First-principles data

bare Cu(111) vs. methylated amorphous SiO2 standing in for SiOCH, σ(Si-CH3) = 2.8 nm⁻², σ(OH) = 1.4 nm⁻², initial uptake of dichlorobis(cyclopentadienyl)hafnium with no inhibitor, P_prec = 10 Pa by transition-state theory on rev-vdW-DF2//r²SCAN+rVV10 (no better than guessing on published processes) (remark: this method missed its lab check on sticking probabilities; first steps on ideal surfaces, not a film's selectivity; one patch of a glass that a learned potential made; the limits are for a further step that takes 1 s or no time; the slab may have a lower form; this approach missed its lab check on selectivity; uptake on Cu(111) may be too high) -> lower limit of the common logarithm of the Cu(111)-to-SiOCH uptake-rate ratio at 150 °C -5.0, lower limit of the common logarithm of the Cu(111)-to-SiOCH uptake-rate ratio at 250 °C -5.2, lower limit of the common logarithm of the Cu(111)-to-SiOCH uptake-rate ratio at 350 °C -4.1, log10(uptake rate on Cu(111) / uptake rate on SiOCH) at 150 °C, upper limit 1.9, log10(uptake rate on Cu(111) / uptake rate on SiOCH) at 250 °C, upper limit 1.9, log10(uptake rate on Cu(111) / uptake rate on SiOCH) at 350 °C, upper limit 1.8